DFT results

LDA gives monoclinic Mg2AlNb6C3 [Cm] (remark: doubtful: it includes the strain energy of another functional's geometry) a mixing energy relative to MgNb2C and AlNb2C in the R3m structure of -1.084 meV per atom.
LDA predicts that monoclinic MgAl2Nb6C3 [Cm] (remark: doubtful: it includes the strain energy of another functional's geometry) has a mixing energy relative to MgNb2C and AlNb2C in the R3m structure of -3.555 meV per atom.